Calculated properties

formula  symmetry  system  theory  remark  result
CaIn2LaNi4  Pmm2  neutral antisite nickel on the calcium sublattice, calculated in a cell of 32 atoms  HSE06 hybrid DFT  -  density of states within about 0.4 eV of the Fermi energy 0.512 states/eV per atom
Ga3Nb3Sb3Ti7  P-62m  -  OFR2  doubtful: the average over energy may be far from the value at the Fermi level itself, and can even change the other way  density of states within about 0.4 eV of the Fermi energy 0.833 states/eV per atom
Nb2NiSi2  Immm  -  HSEsol  -  density of states within about 0.4 eV of the Fermi energy 0.232 states/eV per atom
Al2Pd5  C2/c  -  DFT-LDA  -  density of states within about 0.4 eV of the Fermi energy 0.366 states/eV per atom
Ca4Cu  P-1  substitutional silver impurity at the copper site, 1 of 6 replaced  rMS-RPBEl  -  density of states within about 0.4 eV of the Fermi energy 0.916 states/eV per atom
BaGaZn  P-6m2  -  optB88-vdW  -  density of states within about 0.4 eV of the Fermi energy 0.840 states/eV per atom
TiTaMoRu  F-43m  neutral Ru-on-Ti antisite, 32-atom cell  PBEsol+SOC  -  density of states within about 0.4 eV of the Fermi energy 0.603 states/eV per atom
Ag3Ca4Mg  P4/mmm  neutral antisite silver on the magnesium sublattice, calculated in a cell of 32 atoms  DFT-LDA  -  density of states within about 0.4 eV of the Fermi energy 0.724 states/eV per atom
Au2CaMg2  P2/m  substitutional palladium impurity at the gold site, 1 of 12 replaced  HSE06 hybrid DFT  -  density of states within about 0.4 eV of the Fermi energy 0.381 states/eV per atom
D019 AlNi3  -  neutral antisite aluminum on the nickel sublattice, calculated in a cell of 24 atoms  TM  -  density of states within about 0.4 eV of the Fermi energy 0.849 states/eV per atom; highest spin magnetic moment among all atomic sites 0.000 μ_B
PdPt2  I4/mmm  neutral palladium vacancy, calculated in a cell of 27 atoms  optB88-vdW  -  density of states within about 0.4 eV of the Fermi energy 1.507 states/eV per atom
Nb2PtTi  P4_2/mmc  substitutional hafnium impurity at the titanium site, 1 of 8 replaced  r2SCAN meta-GGA  -  density of states within about 0.4 eV of the Fermi energy 0.802 states/eV per atom
Ni4Si2Zr3  P31m  -  BEEF-vdW  -  density of states within about 0.4 eV of the Fermi energy 0.799 states/eV per atom
Co3Ga2Al  P4/mmm  -  HSEsol  -  density of states within about 0.4 eV of the Fermi energy 0.330 states/eV per atom
Cd3Se4Sn  P4/mmm  neutral antisite selenium on the cadmium sublattice (site 1 of 2), calculated in a cell of 32 atoms  HSE12  -  density of states within about 0.4 eV of the Fermi energy 0.051 states/eV per atom
BPd6Y2  Fm-3m  neutral yttrium vacancy, calculated in a cell of 36 atoms  r2SCAN+SOC  -  density of states within about 0.4 eV of the Fermi energy 0.377 states/eV per atom
S6Ta3Te2W  P1  substitutional selenium impurity at the sulfur site (next to 2 Ta and 1 W), 1 of 24 replaced  BEEF-vdW  -  density of states within about 0.4 eV of the Fermi energy 0.535 states/eV per atom
ordered Hf0.5Zr0.5Cr2  F-43m  neutral antisite zirconium on the hafnium sublattice, calculated in a cell of 24 atoms  DFT (PBEsol)  -  density of states within about 0.4 eV of the Fermi energy 0.807 states/eV per atom
ordered Ba0.5Ca0.5IrN  P-4m2  neutral nitrogen interstitial, calculated in a cell of 24 atoms  DFT (PBEsol)  doubtful  density of states within about 0.4 eV of the Fermi energy 0.329 states/eV per atom
SrMg4Ge3  P4/mmm  neutral Ge vacancy (8-fold site), 32-atom cell  r2SCAN+SOC  -  density of states within about 0.4 eV of the Fermi energy 0.223 states/eV per atom
CsCl-type AlRu  -  substitutional cobalt impurity at the ruthenium site, 1 of 16 replaced  SCAN+rVV10  -  density of states within about 0.4 eV of the Fermi energy 0.729 states/eV per atom
ordered Ag3In0.25Al0.75  P4/mmm  neutral silver vacancy (site 2 of 5), calculated in a cell of 32 atoms  r2SCAN meta-GGA  doubtful  density of states within about 0.4 eV of the Fermi energy 0.318 states/eV per atom
Ge4Zr5  P6_3/mcm  substitutional scandium impurity at the zirconium site (8-fold site), 1 of 20 replaced  HSE06 hybrid DFT  -  density of states within about 0.4 eV of the Fermi energy 0.435 states/eV per atom
Au6BaSi8  R-3  -  rev-vdW-DF2  -  density of states within about 0.4 eV of the Fermi energy 0.357 states/eV per atom